{"compound": "ZnEt2 adsorbed on chlorinated α-Al2O3(0001), with 5.1 terminal Cl and 5.1 bridging OH per nm²", "system": "molecularly adsorbed at 0.73 per nm²", "method": "r²SCAN+rVV10", "shortest non-bonded adsorbate Zn to surface Cl distance [Å]": 3.30}